Calculated properties

Task: estimate the r2SCAN result for the (10$\bar{1}$0) surface of C14 Laves phase Re$_2$Y (thickness t = 14.1 Å).
Answer: work function 3.18 eV

Q: What does PBEsol give for the (11$\bar{2}$0) surface of cerium nickel silicide (Ce$_2$NiSi$_3$) (space group No. 187) (thickness t = 8.1 Å)?
A: The work function is 3.75 eV.

Task: estimate the LDA result for a (100)-cut slab of nickel silicide (NiSi) (approx. thickness 10 Å, Al instead of the outermost Si).
Answer: work function 4.31 eV

Q: What does BLYP give for the (100) surface of strontium gold silicide (SrAuSi$_3$) (space group No. 107) (thickness t = 8.8 Å)?
A: The work function is 3.37 eV.

Q: What does PBE give for a (100)-cut slab of BaIn$_4$ intermetallic (approx. thickness 7 Å, Li instead of the outermost In)?
A: The work function is 2.79 eV.

Task: estimate the PBEsol result for the (001) surface of rock-salt InN (thickness t = 18.6 Å).
Answer: work function 4.32 eV

Q: What does r2SCAN give for a (001) film of CoAl5 (about 13 Å thick ({111} on the underlying cubic axes))?
A: The work function is 4.13 eV.

Q: What does LDA give for the (001) surface of Te11Se (space group C2) (17.7 Å film)?
A: The work function is 4.98 eV.